DFT results

compound	space group	system	method	Br LVM energy (lowest of 3 modes, fixed host) [meV]	ħω_2 of Br in the frozen host (ω_1 ≤ ω_2 ≤ ω_3) [meV]	highest vibrational mode energy ħω of Br (host atoms fixed) [meV]
Ta2N	P-31m	Br trapped at a vacancy of N, the lowest of the inequivalent N sites, Br next to 6 Ta and 3 N	r2SCAN	33	33	33
WN	Pm-3m	Br trapped at a vacancy of W, Br next to 3 W and 7 N, host N displaced off the lattice sites	r2SCAN	18	25	42